{"formula": "Rh2Si(102) surface", "sg": "Pnma, orthorhombic", "case": "outer planes as cut: Si/Rh/Rh/Rh at depths of 0.0/0.2/0.7/1.1 Å, axes: 5.5 × 3.9 × 7.4 Å", "xc": "optB88-vdW//rev-vdW-DF2", "remark": "not checked against measurements", "workfunction [eV]": 5.10}
{"formula": "Ru(10-10)", "xc": "PBEsol", "workfunction [eV]": 4.86}
{"formula": "Cu(112) surface", "sg": "Fm-3m, cubic", "case": "miscut from (111), without reconstruction", "xc": "PBEsol", "remark": "not checked against measurements", "workfunction [eV]": 4.64, "observed": "work function 4.53 eV (fcc, (112) face)"}
{"formula": "Mn/Ir(111) surface alloy with 0.25 ML Mn in the top layer", "xc": "r2SCAN+rVV10", "remark": "the added element's arrangement is assumed", "workfunction [eV]": 5.36}
{"formula": "pseudomorphic monolayer of Ta on W(110)", "xc": "r2SCAN+rVV10", "remark": "the added element's arrangement is assumed", "workfunction [eV]": 4.97}
{"formula": "ScSi(010) surface", "sg": "Cmcm, orthorhombic", "case": "outer planes as cut: Si/Si/Sc/Sc at depths of 0.0/1.6/2.2/4.4 Å, axes: 4.0 × 9.9 × 3.7 Å", "xc": "rev-vdW-DF2", "remark": "not checked against measurements", "workfunction [eV]": 5.56}
{"formula": "Ni2Al3(01-12) surface", "sg": "P-3m1, trigonal", "case": "axes: 4.0 × 4.0 × 4.9 Å", "xc": "optB88-vdW//rev-vdW-DF2", "remark": "not checked against measurements", "workfunction [eV]": 4.84}
{"formula": "NiAl", "sg": "Pm-3m, cubic", "case": "(4 3 -1) face, miscut from (110), without reconstruction", "xc": "LDA on rescaled PBEsol geometries", "remark": "not checked against measurements", "workfunction [eV]": 4.83}
{"formula": "NiSi", "sg": "Pnma", "case": "(100) surface, outer planes as cut: Si/Ni/Ni/Si at depths of 0.0/0.9/1.0/1.9 Å, axes: 5.2 × 3.4 × 5.6 Å", "xc": "rev-vdW-DF2", "remark": "not checked against measurements", "workfunction [eV]": 5.02, "observed": "NiSi (Pnma): work function 4.84 eV"}
{"formula": "TiSi2(111) surface", "sg": "Fddd, orthorhombic", "case": "outer planes as cut: Si/Si/Si/Ti at depths of 0.0/0.3/1.2/1.5 Å, axes: 4.8 × 8.3 × 8.5 Å", "xc": "rev-vdW-DF2", "remark": "not checked against measurements", "workfunction [eV]": 5.08, "observed": "TiSi2 (Fddd): work function 3.95 eV"}
{"formula": "VAl3(101) surface", "sg": "I4/mmm, tetragonal", "case": "outer planes as cut: Al/V/Al/Al at depths of 0.0/0.9/1.7/2.6 Å, axes: 3.8 × 3.8 × 8.3 Å", "xc": "optB88-vdW//rev-vdW-DF2", "remark": "not checked against measurements", "workfunction [eV]": 4.66}
{"formula": "pristine Au(111)", "xc": "RPBE on r2SCAN+rVV10 geometries", "remark": "the real surface's full reconstruction is left out", "workfunction [eV]": 4.98}
{"formula": "RhSi(201) surface", "sg": "Pnma, orthorhombic", "case": "outer planes as cut: Si/Rh/RhSi/RhSi at depths of 0.0/0.3/0.6/1.6 Å, axes: 5.6 × 3.1 × 6.4 Å", "xc": "RPBE//rev-vdW-DF2", "remark": "not checked against measurements", "workfunction [eV]": 4.52}
{"formula": "CoSi2(331) surface", "case": "CaF2 type, unreconstructed, vicinal of (111), intact Si-Co-Si terrace layer, 3rd lowest-energy edge (PBEsol, midpoint μ), min. CN = 4 at Co, ΔN_Si = −1 per period vs. bulk + terraces", "xc": "RPBE on rescaled PBEsol geometries", "remark": "not checked against measurements", "workfunction [eV]": 4.42}
{"formula": "bare tetragonal W2N(001), of the β-Mo2N type", "xc": "rev-vdW-DF2", "remark": "the surface is metastable, as it has a lower form", "workfunction [eV]": 4.22}
{"formula": "Ni2Si(100) surface", "sg": "Pnma, orthorhombic", "case": "outer planes as cut: Ni/Si/Si/Ni at depths of 0.0/0.2/0.6/0.8 Å, axes: 5.0 × 3.7 × 7.0 Å", "xc": "optB88-vdW//rev-vdW-DF2", "remark": "not checked against measurements", "workfunction [eV]": 4.84, "observed": "Ni2Si (Pnma): work function 4.94 eV"}